Calculated properties

PET-OMat-S (machine-learned potential) run on BeBi4Ge2Zn (space group I-4, no. 82) finished: energy of formation = 0.21 eV/atom